Computed values

[r2SCAN] near-interface Ge dangling bond backed by three Ge, HfO2 on Ge(001), 0.7 Å into the Ge from interface 2, the lower (001) face of Ge against HfO2, total charge 0, reaction: Ge-H + H′2 → Ge-H′ + HH′ (remark: one path at one site in one model; an end point may not be fully relaxed; not checked against measurements): energy of the final state relative to the neutral passivated site alone and H2 in the gas = 0.03 eV
[RPBE] O dangling bond (single Si back-bond) near SiO2 on Si(001), model no. 3, 5.3 Å into the amorphous SiO2 from interface 1, total charge 0, reaction: O-H + H′2 → O-H′ + HH′ (remark: one path at one site in one model; the products have a lower arrangement; the same calculation in HSE06 missed its lab check): energy of the final state relative to the neutral passivated site alone and H2 in the gas = 0.19 eV